Simulation summary

According to r2SCAN, CaGa4O7 in C2/c has an ion-clamped dielectric constant (r²SCAN) of 3.15.
According to r2SCAN, the (10-11) surface of Hf3GeN2 in P63/mmc has a surface energy per unit area of 1.8 J m⁻².
At the r2SCAN level, the (11-20) surface of Ag8Ga7RhO16 in R-3m shows a surface energy per unit area of 1.7 J m⁻².
According to r2SCAN, the (001) surface of Mg36FeIr17 in P4/mmm has a surface energy per unit area of 0.6 J m⁻².